DFT results

Ni on B's site in HfB2 (P6/mmm) was studied in optB86b-vdW on r2SCAN geometries (remark: not checked against measurements; may not be converged with the cell's size), where its dissolution energy of Ni with elemental bulk Ni and B as reference states equals 1.89 eV.